[LC-ωPBE-D3(BJ)/SMD//B3LYP-D4] HF + Si(OH)2(CH2SiH3)2 reaction yielding SiH3(CH3) + SiF(OH)2(CH2SiH3) in water, undissociated molecules at 1 mol/L in pure water, no explicit solvent (remark: checked against only a few measurements; the continuum hydrates HF too weakly): Gibbs energy of reaction at 25 °C = -128.8 kJ/mol
[DD-PBE0 on r²SCAN geometries] interstitial Mo in amorphous SiBCN containing 8% H, charge +1, mean over cells (remark: not checked against measurements; the glass is a bond-switching model; an electronic state is unsure; the guest binds to a flaw of the glass in some cells; may be too low, as a lower state was found; a lower path may be missing): barrier to migrate 10 Å from its lowest site = 3.89 eV
[ωB97M-V//ωB97X-D3(BJ)] gas-phase dissociation C2F5CN⁻ (much stretched) → C2F5⁻ + CN, parent molecule: pentafluoropropionitrile (remark: not checked against measurements): dissociation energy at 0 K = 3.47 eV
[DFT (r2SCAN)] Cu replacing Al at the coincidence heterointerface of Al3Sc(111) and the Ta-terminated (0001) face of WC-prototype TaN, substituting for Al 3.6 Å from the interface plane, one solute atom per 0.87 nm², matched at 1:4 surface cells, rotated by 0°, TaN strained by -1.6% and -1.6% (remark: not checked against measurements; an idealized interface, with no sites tried inside the TaN): segregation energy from a substitutional site in bulk Al3Sc (negative if bound) = 0.29 eV
[optB88-vdW//r²SCAN+rVV10] dehydrated surface of amorphous SiO2 bearing strained, exposed Si centers and 1.4 free OH groups per square nanometer, reaction SiH3Cl → SiH3* + Cl*, 1.45 nm² cell (remark: r2SCAN+rVV10 missed its lab check on barriers; one patch of a glass that a learned potential made; the slab has a lower form): activation barrier (from the adsorbed state) = 0.64 eV, transition-state energy (relative to the separated reactants) = 0.09 eV
[DFT (r2SCAN)] low-density non-crystalline InGaZnO4 (mass density 5.24 g/cm³), In atom (bonded to 5 O; 2.68 Å from the defect) at interstitial H (charge -1; as a hydroxyl; nearest metals Zn at 2.5 Å, Ga at 2.5 Å, In at 2.6 Å, In at 2.7 Å and Zn at 3.0 Å) (remark: such values missed their lab check, which had only other elements; a learned potential made the glass; metals trap two of the electrons, and in HSE06 such forms are almost never as stable as charge +1; includes a lasting rearrangement of the glass): quadrupole coupling C_Q of ¹¹⁵In = -286 MHz, field-gradient asymmetry η = 0.60
[DFT (r2SCAN)] wurtzite ZnO (P63mc), Li on Zn's site next to S on O's site, charge -1 (remark: such values missed their lab check, which had only other elements): initial-state Zn 2p binding-energy shift from the perfect crystal (mean over 3 atoms 2.9 Å from the defect's centre) = 0.00 eV, initial-state Zn 2p binding-energy shift from the perfect crystal (one atom 3.0 Å from the defect's centre) = -0.47 eV, initial-state Zn 2p binding-energy shift from the perfect crystal (mean over 4 atoms 3.2 Å from the defect's centre) = -0.47 eV, initial-state Zn 2p binding-energy shift from the perfect crystal (mean over 2 atoms 3.6 Å from the defect's centre) = -0.49 eV, initial-state Zn 2p binding-energy shift from the perfect crystal (mean over 2 atoms 3.9 Å from the defect's centre) = -0.46 eV
[r²SCAN+rVV10] PH3 adsorbed on Cl-terminated Si(111), with one Cl on each top Si atom, coverage 0.87 per nm², intact (remark: not checked against measurements): adsorption energy (negative if bound) = -0.14 eV
[PBEsol on r²SCAN geometries] TaSi2 (P6222), Ta migration by the vacancy mechanism, self-diffusion (remark: not checked against measurements; activation energies built on it missed their lab check): migration barrier (in all three dimensions) = 5.56 eV
[r²SCAN on r²SCAN+rVV10 geometries] pristine Cu(111), surface Cu atom (bonded to 9 Cu, and to O of the adsorbate; 0.1 Å above the adsorbate-free surface's top heavy atom) beside intact adsorbed EtCOOH, coverage 1.14 per nm²: Bader charge of Cu (ground state) = 0.18 e, Bader charge of Cu (with the core hole, counting its charge) = 0.68 e
[DFT (PBEsol)] Mg and Si co-doped wurtzite AlN (16.7% and 16.7% of cation sites, respectively), stress-free, one quasi-random Al32Mg8Si8N48 cell (remark: the same calculation in r2SCAN+rVV10 missed its lab check): electromechanical coupling kt² = 7.4 %
[r²SCAN-D4//PBE0-D3(BJ)] gas-phase reaction FeCpCl(CO)2 → FeCpCl(CO) + CO (remark: this method missed its lab check; a ground state's spin is unsure): bond dissociation enthalpy at 298 K = 145.3 kJ/mol
[DD-r²SCAN] zinc-blende Si0.5Ge0.5, B-Sb pair (BSi–SbSi), an ordered alloy, in its lowest form at each charge (remark: not checked against measurements): lowest principal value of the elastic dipole (positive if it expands the crystal) (charge 0) = -2.6 eV, middle principal value of the elastic dipole (positive if it expands the crystal) (charge 0) = -2.5 eV, highest principal value of the elastic dipole (positive if it expands the crystal) (charge 0) = -1.8 eV
[DFT-LDA] rock-salt MgO supercell with 4 of its 16 Mg atoms replaced by Be, one quasi-random cell, (001) film at +2% biaxial strain, space group P1, pseudocubic axes a ≤ b (remark: not checked against measurements; includes local shifts around the defects): mean polar displacement of Mg along a = 0.056 Å, mean polar displacement of Mg along b = 0.058 Å, mean polar displacement of Mg along c = 0.060 Å, ionic polarization from formal charges = 51.9 μC/cm²
[r²SCAN+rVV10//rev-vdW-DF2] CH3N(C)CH adsorbed on Ni(111) (remark: the same calculation in rev-vdW-DF2 missed its lab check): formation energy (against CH4(g), NH3(g) and H2(g)) = 4.60 eV
[DFT (r2SCAN)] amorphous mixed oxide of indium, gallium and zinc in the atomic proportions 2:1:1, O atom (bonded to 4 In; 3.47 Å from the defect) at an O vacancy holding one H (charge -1; as H on metal; the missing O was bonded to 3 In and 1 Ga; nearest metals In at 1.8 Å, In at 2.4 Å, Ga at 2.6 Å, In at 3.5 Å and In at 3.6 Å) (remark: not checked against measurements; a learned potential made the glass; it may ionize in a larger cell; metals trap two of the electrons, and in HSE06 such forms are almost never as stable as charge +1; includes a lasting rearrangement of the glass; without the cell's charged background, about 0.2 eV higher per unit of positive charge; with the core hole its sign may differ): initial-state O 1s binding-energy shift (relative to its element's mean in the defect-free film) = -0.29 eV, initial-state O 1s binding-energy shift (relative to the same atom without the defect) = -0.23 eV